DFT results

RuAl$_{2}$ (Fddd, no. 70) | LDA (remark: doubtful: it includes the strain energy of another functional's geometry) | formation energy from the elements -0.7 eV atom⁻¹
Pt$_{5}$Al(110) (C2/m, no. 12), 10.9 Å film | LDA | work function 5.5 eV
SnGe$_{4}$Si$_{9}$ (R3m, no. 160), neutral H$_\text{i}$, 42-atom cell, from the pure elements | LDA (remark: doubtful: it includes the strain energy of another functional's geometry) | formation energy E$_{f}$ 1.1 eV
MgCd2ZnTe4 (Cm) | HSEsol | calculated bandgap 1.9 eV
vanadium nitride(110) (I4$_{1}$md, no. 109), 6.6 Å film | r²SCAN | average nearest-neighbor distance 1.992 Å | slab thickness between the outermost nuclei 5.675 Å | minimum interatomic distance 1.922 Å
Sr2Bi2O5 (P21/c), Zn substituting for Bi, 1 in 8 | GGA-PBEsol | calculated maximum gap around the Fermi energy 2.149 eV | calculated E$_{LUMO}$ − E$_{HOMO}$ 0.000 eV
HPN$_{2}$ (P2$_{1}$2$_{1}$2$_{1}$, no. 19) | PET-OMat-S (machine-learned potential) | mean atomic volume 10 Å3/atom
Nb3S4 (P63/m), Sn substituting for Nb, 1 in 12 | r2SCAN+rVV10 | average DOS within approximately ±0.4 eV of the Fermi level 0.362 states/eV per atom
Y2AgGa9 (P4/mmm) | HSE | average DOS within approximately ±0.4 eV of the Fermi level 0.247 states/eV per atom
Ca$_{2}$Mg$_{3}$Ir(10-10) (P6$_{3}$/mmc, no. 194), 10.2 Å film | r2SCAN+D3(BJ) | calculated bandgap 0.0 eV
Al$_{3}$B$_{5}$N$_{5}$P$_{3}$ (Cm, no. 8), neutral B$_\text{i}$, 32-atom cell, from the pure elements | HSE06+D3(BJ) (remark: doubtful: it includes the strain energy of another functional's geometry) | formation energy E$_{f}$ 1.3 eV
Rb$_{2}$SnBr$_{2}$Cl$_{4}$ (I4/mmm, no. 139) | r²SCAN (remark: doubtful) | directionally averaged hole effective mass (harmonic mean) 1.334 mₑ